First-principles data

[r²SCAN] amorphous La0.1818Si0.1818O0.6364, copper in an interstitial position, mean across sites (remark: the same calculation in HSE06 failed its lab check; a learned potential made the glass): E(2+/3+) - E_VBM = 0.12 eV, E(+/2+) - E_VBM = 1.15 eV, E(0/+) - E_VBM = 4.07 eV, E(-/0) - E_VBM = 3.19 eV, E(+/3+) - E_VBM = 0.64 eV, E(-/+) - E_VBM = 3.63 eV
[r²SCAN+rVV10 with HSE06 band edges] AgIn3P2Se2 (P-4m2), Gd on Ag's site (remark: further charges may be stable; 4f levels left out): E(+/2+) - E_VBM = 0.90 eV, E_CBM - E(+/2+) = 0.04 eV, E(0/+) - E_VBM = 0.93 eV, E_CBM - E(0/+) = 0.01 eV
[HSE06] AlY3O6 (Cmc21), interstitial aluminum: E(+/3+) - E_VBM = 4.06 eV, E_CBM - E(+/3+) = 2.02 eV, E(0/+) - E_VBM = 5.35 eV, E_CBM - E(0/+) = 0.73 eV, E(-/0) - E_VBM = 5.43 eV, E_CBM - E(-/0) = 0.65 eV
[r²SCAN] amorphous Zn0.2Sn0.2O0.6, cobalt in an interstitial position, mean across sites (remark: the same calculation in HSE06 failed its lab check; a learned potential made the glass; only 1 of 6 sites gave a value): E(0/2+) - E_VBM = 2.16 eV
[HSE06] GaZnCuSe3 (Cm), hydrogen in an interstitial position: E(-/+) - E_VBM = 0.88 eV, E_CBM - E(-/+) = 0.31 eV
[HSE06] Ti2O9P2 (P-1), missing oxygen atom, site multiplicity 2, Wyckoff letter i, coordinates 0.13, 0.78, 0.98: E(+/2+) - E_VBM = 2.86 eV, E_CBM - E(+/2+) = 1.94 eV, E(0/+) - E_VBM = 3.12 eV, E_CBM - E(0/+) = 1.67 eV
[HSE06] β-Ga2O3 (C2/m), Sn on Ga's site next to a vacancy of O (remark: at or just beyond a band edge in HSE06): E(-/+) - E_VBM = 4.29 eV, E_CBM - E(-/+) = -0.09 eV
[r²SCAN with HSE06 band edges] PoO2 (polonium dioxide) (Fm-3m), tantalum substituting for polonium (remark: further charges may be stable): E(0/+) - E_VBM = 2.58 eV